{"formula": "amorphous SiO2 with 4.1 OH per nm²", "case": "reaction [C7H17NO2Si]H* + Hf(NMe2)4 → [C7H17NO2Si]Hf(NMe2)3* + HNMe2 (Hf(NMe2)4 = tetrakis(dimethylamido)hafnium) at a full inhibitor layer of (3-aminopropyl)triethoxysilane (bound by APTES + H* → SiC7H18NO2* + C2H6O; 1.4 per nm²), 1.45 nm² cell, gas at 10 Pa", "xc": "transition-state theory on HSE06-D3(BJ)//r²SCAN+rVV10", "remark": "not checked against measurements; a higher saddle may lie on the way; one patch of a glass that a learned potential made; the slab has a lower form; with estimated vibrations", "log10 of the net rate per site in s⁻¹, ignoring competing reactions (150 °C)": 1.1, "log10 of the net rate per site in s⁻¹, ignoring competing reactions (250 °C)": 0.4, "log10 of the net rate per site in s⁻¹, ignoring competing reactions (350 °C)": -0.1}